First-principles data

Compound & Space group & Case & Functional & Remark & Result \\
\hline
Sr3Mg2 & P4/mmm & neutral Sr vacancy (site 3 of 4), 40-atom cell & PBEsol & - & N(E) within ~0.4 eV of E$_{F}$ 1.043 states/eV per atom \\
Mg7In & Fm-3m & - & HSE06 & doubtful & N(E) within ~0.4 eV of E$_{F}$ 0.360 states/eV per atom \\
WCr & Pm-3m & V substituting for W, 25% V & mBEEF & - & N(E) within ~0.4 eV of E$_{F}$ 0.538 states/eV per atom \\
Fe$_{3}$B$_{4}$ & Immm & - & HSE06 & - & N(E) within ~0.4 eV of E$_{F}$ 0.197 states/eV per atom; spin polarization near the Fermi level -42.88 %; largest on-site spin moment 3.333 Bohr magnetons \\
fluorite-type Sn$_{2}$Pt & - & gold-on-tin substitution, 1 in 16 & r2SCAN & - & N(E) within ~0.4 eV of E$_{F}$ 0.325 states/eV per atom \\
Cu$_{3}$Ag$_{2}$Co$_{3}$ & Cm & neutral copper vacancy defect (next to 3 Ag, 5 Co and 4 Cu), 24-atom cell & PBEsol & - & N(E) within ~0.4 eV of E$_{F}$ 1.103 states/eV per atom; spin polarization near the Fermi level -68.96 %; total spin magnetic moment of the cell 15.03 Bohr magnetons; largest on-site spin moment 1.715 Bohr magnetons \\
Ni$_{5}$Pt$_{5}$Co$_{2}$ & C2/m & gallium-on-platinum substitution (next to 8 Ni and 4 Pt), 1 in 15 & r2SCAN & - & N(E) within ~0.4 eV of E$_{F}$ 0.910 states/eV per atom; spin polarization near the Fermi level -60.95 %; total spin magnetic moment of the cell 28.75 Bohr magnetons; largest on-site spin moment 2.153 Bohr magnetons \\
infinite-layer CuSrO$_{2}$ & - & yttrium-on-strontium substitution, 1 in 8 & PBEsol & - & N(E) within ~0.4 eV of E$_{F}$ 0.172 states/eV per atom \\
A15 IrNb$_{3}$ & - & - & vdW-DF2 & - & N(E) within ~0.4 eV of E$_{F}$ 0.899 states/eV per atom \\
Al$_{5}$Ni$_{4}$Co$_{3}$Ti$_{2}$ & P4mm & lithium-on-nickel substitution (site 3 of 4), 12.5% Li & BEEF-vdW & - & N(E) within ~0.4 eV of E$_{F}$ 0.723 states/eV per atom \\
Sn$_{12}$ScLa$_{3}$ & P4/mmm & neutral nitrogen interstitial, 32-atom cell & AM05 & doubtful & N(E) within ~0.4 eV of E$_{F}$ 0.523 states/eV per atom \\
Nb$_{3}$CoS$_{6}$ & P6$_{3}$22 & antimony-on-niobium substitution (site 1 of 2), 1 in 12 & r2SCAN & doubtful: a missing or small moment may come from starting with too little spin, or none & N(E) within ~0.4 eV of E$_{F}$ 0.453 states/eV per atom \\
GaRhIrTi & I$\bar{4}$m2 & tungsten-on-titanium substitution, 1 in 8 & PBEsol & - & N(E) within ~0.4 eV of E$_{F}$ 0.370 states/eV per atom \\
InZnRhIr & P$\bar{4}$3m & - & r2SCAN & doubtful & N(E) within ~0.4 eV of E$_{F}$ 0.328 states/eV per atom \\
Ge7SiC4 & P3m1 & neutral Si-on-Ge antisite (site 5 of 7), 36-atom cell & r2SCAN & - & N(E) within ~0.4 eV of E$_{F}$ 0.173 states/eV per atom \\
La2ScPt2 & P4/mbm & - & PBEsol & - & N(E) within ~0.4 eV of E$_{F}$ 1.018 states/eV per atom \\
BaSrPt & P3m1 & neutral Sr vacancy, 27-atom cell & HSE06 & - & N(E) within ~0.4 eV of E$_{F}$ 0.428 states/eV per atom \\
CoRuLaB$_{2}$ & I$\bar{4}$m2 & - & BLYP & - & N(E) within ~0.4 eV of E$_{F}$ 0.473 states/eV per atom \\
Ni$_{3}$RuLa$_{2}$Si$_{4}$ & P$\bar{4}$m2 & copper-on-nickel substitution (4-fold site), 16.7% Cu & HSE06 & - & N(E) within ~0.4 eV of E$_{F}$ 0.388 states/eV per atom \\
InMgLi$_{2}$ & Fm$\bar{3}$m & - & AM05 & - & N(E) within ~0.4 eV of E$_{F}$ 0.296 states/eV per atom \\
CoAgCu3 & I4mm & - & r2SCAN+rVV10 & - & N(E) within ~0.4 eV of E$_{F}$ 0.452 states/eV per atom; spin polarization near the Fermi level -42.54 %; largest on-site spin moment 1.940 Bohr magnetons \\
Ni$_{2}$Ti$_{3}$Si$_{4}$ & C2/m & iron-on-nickel substitution, 1 in 8 & HSE06 & - & N(E) within ~0.4 eV of E$_{F}$ 0.358 states/eV per atom \\
Cu$_{2}$CaO$_{3}$ & Pmmn & lithium-on-calcium substitution, 1 in 8 & PBEsol & - & N(E) within ~0.4 eV of E$_{F}$ 0.262 states/eV per atom \\
TlNi$_{2}$Se$_{2}$ & I4/mmm & neutral selenium on the thallium site, 25-atom cell & LDA & - & N(E) within ~0.4 eV of E$_{F}$ 0.918 states/eV per atom \\